Computed values

formula, case, method, remark, thermochemical reaction threshold ΔE(0 K) [eV]
gas-phase dissociative ionization e⁻ + InMe(OH)2 → InMe(OH) + OH⁺ + 2 e⁻, -, ωB97M-V//ωB97X-D3(BJ), not checked against measurements, 16.72
gas-phase ion-pair dissociation e⁻ + ReOCl → ReCl⁺ + O⁻ + e⁻, -, B2GP-PLYP-D3(BJ)//ωB97X-D3(BJ), "not checked against measurements; includes a large, rough spin-orbit shift", 13.41
gas-phase ion-pair formation e⁻ + GeEtCl → GeEt⁺ + Cl⁻ + e⁻, -, PBE0-D3(BJ)//ωB97X-D3(BJ), not checked against measurements, 7.46
gas-phase dissociative ionization e⁻ + Ta(NtBu)F2 → TaF2⁺ + NtBu + 2 e⁻, -, PBE0-D3(BJ)//ωB97X-D3(BJ), not checked against measurements, 13.92
gas-phase electron-impact dissociative ionization Ru(C₄H₆)(CO)₂ + e⁻ → CO⁺ + Ru(C₄H₆)(CO) + 2e⁻, ligand: butadiene, PBE0-D3(BJ)//ωB97X-D3(BJ), not checked against measurements, 15.97
the gas-phase dissociative electron attachment e⁻ + HCOOH → HOCH + O⁻, parent molecule: formic acid, ωB97M-V//ωB97X-D3(BJ), not checked against measurements, 6.04
gas-phase dissociative electron attachment e⁻ + HfH(vinyl)3 → Hf(vinyl)3 + H⁻, -, B2GP-PLYP-D3(BJ)//ωB97X-D3(BJ), not checked against measurements, 2.79
the gas-phase dissociative electron attachment e⁻ + ZnMe(NEtMe) → Zn(NEtMe) + CH3⁻, -, ωB97M-V//ωB97X-D3(BJ), not checked against measurements, 3.24
gas-phase dissociative ionization e⁻ + W(CO)4(SMe2) → W(CO)4⁺ + Me2S + 2 e⁻, -, B2GP-PLYP-D3(BJ)//ωB97X-D3(BJ), not checked against measurements, 10.23
the gas-phase dissociative electron attachment e⁻ + TiOF → TiO⁻ + F, -, B2GP-PLYP-D3(BJ)//ωB97X-D3(BJ), not checked against measurements, 4.70
gas-phase dissociative ionization e⁻ + SiCl2(NCMe) → SiCl(NCMe)⁺ + Cl + 2 e⁻, NCMe: acetonitrile, ωB97M-V//ωB97X-D3(BJ), not checked against measurements, 10.10
dissociative ionization of gaseous MnH₂ into MnH + H⁺ + 2 e⁻ by electron impact, -, CCSD(T)//ωB97X-D3(BJ), not checked against measurements; a ground state's spin is unsure, 16.59
the gas-phase dissociative ionization e⁻ + Ta(SH) → Ta + SH⁺ + 2 e⁻, -, PBE0-D3(BJ)//ωB97X-D3(BJ), not checked against measurements; a ground state's spin is unsure; an atom's spin-orbit lowering may be too small, 13.77
gas-phase dissociative ionization e⁻ + Ga(NEt2) → Ga + NEt2⁺ (rearranged) + 2 e⁻, -, CCSD(T)//ωB97X-D3(BJ), not checked against measurements, 8.29
Ni(O₂CH) + rearranged O₂CH⁺ + 2e⁻ channel in the electron ionization of gas-phase Ni(O₂CH)₂, -, ωB97M-V//ωB97X-D3(BJ), not checked against measurements; a ground state's spin is unsure, 11.64
the gas-phase dissociative electron attachment e⁻ + InEtCl2 → InEtCl⁻ + Cl, -, r2SCAN-D4//ωB97X-D3(BJ), not checked against measurements, 1.92
dissociative ionization of gaseous SiH₃(NCO) into SiH₂(NCO) + H⁺ + 2 e⁻ by electron impact, -, ωB97M-V//ωB97X-D3(BJ), not checked against measurements, 17.38
gas-phase ion-pair dissociation e⁻ + CoI(CO)₃ → Co(CO)₃⁺ + I⁻ + e⁻, -, r2SCAN-D4//ωB97X-D3(BJ), not checked against measurements; a ground state's spin is unsure, 7.09
the gas-phase dissociative ionization e⁻ + SnCl(NH2) → Sn(NH2) + Cl⁺ + 2 e⁻, -, PBE0-D3(BJ)//ωB97X-D3(BJ), not checked against measurements, 17.06
formation of the AsH₃⁺/GaH₃⁻ ion pair in electron collisions with free GaH₃(AsH₃) molecules, -, PBE0-D3(BJ)//ωB97X-D3(BJ), not checked against measurements, 9.77
the gas-phase ion-pair formation e⁻ + TiFCl2 → TiFCl⁺ + Cl⁻ + e⁻, -, r2SCAN-D4//ωB97X-D3(BJ), not checked against measurements; an electronic state is unsure, 9.15
gas-phase dissociative electron attachment e⁻ + SiMe2(CF3) → SiMe(CF3)⁻ + CH3, -, B2GP-PLYP-D3(BJ)//ωB97X-D3(BJ), not checked against measurements, 1.36
electron-impact cracking of O₃ gas to O₂⁺ + O + 2e⁻, parent molecule: ozone, r2SCAN-D4//ωB97X-D3(BJ), -, 13.34
gas-phase dissociative ionization e⁻ + Hf(iPr)Cl3 → HfCl3 + iPr⁺ + 2 e⁻, -, ωB97M-V//ωB97X-D3(BJ), not checked against measurements, 10.28
the gas-phase ion-pair formation e⁻ + NbF4 → NbF3⁺ + F⁻ + e⁻, -, r2SCAN-D4//ωB97X-D3(BJ), not checked against measurements, 10.73
TiF₃⁻ formation through loss of neutral NH₃ in DEA to gaseous TiF₃(NH₃), -, r2SCAN-D4//ωB97X-D3(BJ), not checked against measurements, 0.00
dissociative ionization of gaseous RuCl₂Br into RuCl₂ + Br⁺ + 2 e⁻ by electron impact, -, CCSD(T)//ωB97X-D3(BJ), not checked against measurements, 13.56
the gas-phase ion-pair formation e⁻ + SbF2Br → SbFBr⁺ + F⁻ + e⁻, -, PBE0-D3(BJ)//ωB97X-D3(BJ), not checked against measurements, 9.74
the gas-phase dissociative electron attachment e⁻ + ZnHF → ZnF⁻ + H, -, r2SCAN-D4//ωB97X-D3(BJ), not checked against measurements, 1.53
gas-phase ion-pair formation e⁻ + InCl2(NHtBu) → InCl(NHtBu)⁺ + Cl⁻ + e⁻, -, ωB97M-V//ωB97X-D3(BJ), not checked against measurements, 7.25
gas-phase negative ion formation via e⁻ + NbFCl₃ → NbCl₃ + F⁻, -, PBE0-D3(BJ)//ωB97X-D3(BJ), not checked against measurements, 2.26
gas-phase negative ion formation via e⁻ + CHClI → CHI + Cl⁻, -, CCSD(T)//ωB97X-D3(BJ), not checked against measurements; a ground state's spin is unsure; spin-contaminated, 0.10